When a Si dangling bond (backed by three Si, a centre of the Pb family) (charge +1; 1.3 Å into the Si from the interface; nearest its centre are Si at 0.0 Å, Si at 2.3 Å and Si at 2.3 Å) in a stack of SiO2 on Si(111) is calculated with PBEsol on HSE06 geometries (remark: atoms' shifts narrowly missed their lab check; one small model of the interface), the initial-state Si 2p binding-energy shift caused by the defect (one atom 0.0 Å from the defect's centre) is 1.33 eV, the initial-state Si 2p binding-energy shift caused by the defect (mean over 3 atoms 2.3 Å from the defect's centre) is 0.58 eV, the initial-state Si 2p binding-energy shift caused by the defect (one atom 3.4 Å from the defect's centre) is 0.49 eV, the initial-state Si 2p binding-energy shift caused by the defect (one atom 3.5 Å from the defect's centre) is 0.47 eV, the initial-state Si 2p binding-energy shift caused by the defect (one atom 3.6 Å from the defect's centre) is 0.46 eV and the initial-state Si 2p binding-energy shift caused by the defect (mean over 3 atoms 3.8 Å from the defect's centre) is 0.38 eV. When a Si dangling bond (backed by three Si) (charge -1; 0.4 Å into the Si from the Si/SiO2 interface at the channel's upper face; nearest its centre are Si at 0.0 Å, Si at 2.3 Å and Si at 2.4 Å) in a stack of La-doped HfO2/SiO2 on Si(001) is calculated with PBEsol on HSE06 geometries (remark: atoms' shifts narrowly missed their lab check; one small model of the interface), the initial-state Si 2p binding-energy shift caused by the defect (one atom 4.0 Å from the defect's centre, the higher in value of 2 sorts there) is -0.23 eV.